{"compound": "Ga2Ge2O4(CO3)2(O2)", "space_group": "C2, No. 5", "method": "r2SCAN+rVV10", "volume per atom [Å3/atom]": 13}
{"compound": "InTiF4 (indium titanium fluoride)", "space_group": "Pnma, No. 62", "method": "r2SCAN+U", "volume per atom [Å3/atom]": 16}